compound  case  theory  remark  formation energy at the electrode's Fermi level (against fcc Al and bcc Mo) [eV]
Al in place of Mo in the Mo(110)/Al2O3 (amorphous)/Mo(110) heterostructure with a surplus of 6.2 O per nm²  site coordinated to 6 Mo and 3 O, 1.0 Å from the electrode's surface plane at interface 1, 8.9×10¹³ cm⁻²  DFT-HSE06  one site in one model; a hybrid's energy for a metal is a doubtful reference; not checked against measurements  -1.17